Computed values

compound, space group, theory, result
cesium magnesium gold sulfide CsMgAuS2, Cmme, r2SCAN+rVV10, mean Bader basin volume V_Bader of Cs 36.0 Å3; mean Bader basin volume V_Bader of Mg 6.0 Å3; mean Bader basin volume V_Bader of Au 26.4 Å3; mean Bader basin volume V_Bader of S 32.0 Å3
La5As4Te, C2/m, r2SCAN+rVV10, energy width ΔE of the hyperbolic window 0.00 eV; absorptive part ε_2 of the interband dielectric function averaged from 800 to 2500 nm 0.45
Y-Mg-Ag compound Y3Mg2Ag3, Immm, r²SCAN, imaginary part of the interband dielectric function at 3 eV 6.1; imaginary part of the interband dielectric function at 5 eV 5.0
RbMoO2F3, Imma, r²SCAN, electron occupation of the 4p subshell per rubidium atom 6.0; normalized first moment of the occupied Rb 4p projected density of states about the VBM -7.93 eV; electron occupation of the 4d subshell per molybdenum atom 3.3; normalized first moment of the occupied Mo 4d projected density of states about the VBM -3.91 eV; electron occupation of the 2p subshell per oxygen atom 4.6; normalized first moment of the occupied O 2p projected density of states about the VBM -1.75 eV
SrMoF5, C2/c, r2SCAN+U, principal component of the electric field gradient at the strontium site -4.55 ×10²¹ V/m²; EFG asymmetry parameter η at the Sr site 0.78; Sr quadrupolar coupling constant C_Q (absolute value) 33.6 MHz; frequency of the uppermost Sr NQR line 5.31 MHz; principal component of the electric field gradient at the molybdenum site 9.30 ×10²¹ V/m²; EFG asymmetry parameter η at the Mo site 1
CsHIF7, P-1, r²SCAN, r2SCAN gap without SOC 5.39 eV
Rh-Sn compound Rh3Sn2, P-3m1, r²SCAN, ΔH_f -0.35 eV per atom
Mg2InBi2, P21/m, r2SCAN+rVV10, In 5s PDOS at E_F (states/eV/In atom) 0.22; In 5p PDOS at E_F (states/eV/In atom) 0.19; Bi 6s PDOS at E_F (states/eV/Bi atom) 0.010; Bi 6p PDOS at E_F (states/eV/Bi atom) 0.40
cesium americium molybdenum oxide CsAmMo2O8, Pccm, r²SCAN, ΔH_f -2.50 eV per atom
Rb(O2)2, Cmce, r²SCAN, C_abs/V of a small sphere in water (400–700 nm) 0.09 μm²/μm³; C_abs/V of a small sphere in water (700–1350 nm) 12 μm²/μm³
Rh-Pd-Pt compound RhPdPt, Pmmn, r²SCAN, worst-axis resistivity scaling figure of merit ρ_0 × λ 6.63 ×10⁻¹⁶ Ω m²
K5AgO2Cl2, Cmmm, r2SCAN+rVV10, principal component of the electric field gradient at the silver site -27.7 ×10²¹ V/m²; EFG asymmetry parameter η at the Ag site 0.11; principal component of the electric field gradient at the oxygen site 8.34 ×10²¹ V/m²; EFG asymmetry parameter η at the O site 0.08; O quadrupolar coupling constant C_Q (absolute value) 5.16 MHz; frequency of the uppermost O NQR line 1.55 MHz
Ba2Ni(OH)6, P21/c, r2SCAN+U, hole effective mass along the b axis 6.8 mₑ; effective mass of holes at 12° to the ab-plane normal 36 mₑ; hole effective mass at 12° from the a axis 47 mₑ
calcium cerium thorium phosphide Ca3CeTh2P6, C2/m, r2SCAN+rVV10 shifted to the HSE06 gap, long-wavelength refractive index 3.45; electronic contribution to the dielectric constant 11.9; real refractive index (589 nm) 3.12; birefringence in the long-wavelength limit 0.270; Δn at 589 nm 0.060; photon energy at which the direct absorption coefficient reaches 1 μm⁻¹ 1.41 eV
Sc4BiP3, P63/mmc, HSE, calculated band gap including spin-orbit coupling 0.00 eV
Zr-Ti compound Zr3Ti4, P63/m, r²SCAN, real part of the dielectric constant at a wavelength of 633 nm -2.6; absorptive part ε_2 of the complex permittivity for 633 nm light 29